DFT results

* hexagonal NbSe2 [P63/mmc, no. 194]: PBE+D3(BJ) unit cell dimension a 3.420 angstrom, lattice parameter c 12.13 angstrom [measured: a = 3.444, c = 12.552 Å (2Ha-NbS2 type)]
* tetragonal MoGeSi [I4mm, no. 107], (100) slab, 6.6 Å slab: PBEsol (remark: doubtful: it includes the strain energy of another functional's geometry) surface energy 2.55 J/m²
* ZrTiN2 [R-3m], Hf substituting for Ti, 12.5% Hf: PBE electronic density of states near the Fermi level (within about 0.4 eV) 0.378 states/eV per atom
* tetragonal BaSrTiO4 [I4mm, no. 107]: PBEsol computed widest gap in the density of states around EF 1.891 eV, computed E_gap (HOMO-LUMO) 1.891 eV
* cubic Sr4Bi3 [I-43d, no. 220]: PBE (remark: doubtful: the average over energy may be far from the value at the Fermi level itself, and can even change the other way) electronic density of states near the Fermi level (within about 0.4 eV) 0.556 states/eV per atom
* monoclinic Hf2TiS3Se3 [Cm, no. 8], nanosheet, 2L: HSE06 computed minimum direct band gap 1.032 eV
* tetragonal GeSi2N4 [I-42d, no. 122], Al atom occupying a Si lattice site, substitution level 1/8: PBEsol total spin magnetic moment of the cell 0.999 μB, largest local spin magnetic moment μ_spin 0.081 μB
* fluorite-type NiSi2, (111) slab, 6.3 Å slab: PBE surface energy 1.04 J/m²